Computed values

MnNbTa (space group Imma, No. 74), spins ferromagnetic / BEEF-vdW / magnetization M 0.2 μ_B/atom
KCsTeF6 (space group P312, No. 149) / r2SCAN / median ħω of optical transitions 9.260 eV
alpha-SnSe / LDA / calculated lowest direct bandgap 0.839 eV [expt.: smallest direct gap = 1.3 eV]
HfZrZn2Ga4 (space group I4/mmm), +1% biaxial strain in the (110) plane / r2SCAN / average volume per atom 17 Å^3/atom
VSc3O6 (space group R3, No. 146) / r2SCAN (remark: doubtful: two programs disagree under PBEsol) / extinction coefficient at 589 nm 0.042 / extinction coefficient at 193 nm 1.205
Pt4VS6Se4 (space group P3m1, No. 156) / r2SCAN+rVV10 / magnetization M 0.1 μ_B/atom
Ni5Co4Mo3 (space group P4/mmm, No. 123), -2.25% uniaxial strain along [110], other dimensions held / LDA / density of states N(E) averaged over approximately EF ± 0.4 eV 1.252 states/eV per atom
NbSrPS2 (space group P4/mmm, No. 123) / HSE06 (remark: doubtful: it includes the strain energy of another functional's geometry) / ΔEf -1.1 eV atom⁻¹
Ni2Ru3Ba (space group P6/mmm, No. 191) / PBEsol (remark: without LO-TO splitting) / top zone-centre optical mode 242 cm^-1
ZrSn2SSe5 (space group P3m1, No. 156) / LAK / calculated bandgap 1.1 eV
CdReSr2O6 (space group Fm-3m, No. 225) / r2SCAN (remark: doubtful) / largest on-site spin moment 0.457 μB
ZnFe3Ge2 (space group P6/mmm, No. 191) / PET-OMat-S (machine-learned potential) / single-crystal elastic constant C44 53.12 GPa / Poisson's ratio (Hill) 0.256 / polycrystalline longitudinal sound velocity 5.508 km/s / vt (polycrystal) 3.156 km/s / ΘD (elastic) 427.3 K
In2IrBa (space group Cmcm, No. 63), -1% biaxial strain in the (001) plane / r2SCAN / maximum first-shell bond length around indium 3.173 angstrom
Ni2Au7 (space group P-31m, No. 162), -1.5% uniaxial strain along [1-100] / OFR2 / density of states N(E) averaged over approximately EF ± 0.2 eV 0.629 states/eV per atom
BaNb2O6 (space group Pmma), -0.8% biaxial strain in the (010) plane / r2SCAN / E(ε) − E(0) 2.135 meV atom⁻¹ / mean biaxial stress (tension positive) -2.647 GPa
Y2TaNbSn2 (space group P-4m2) / r2SCAN / average volume per atom 24 Å^3/atom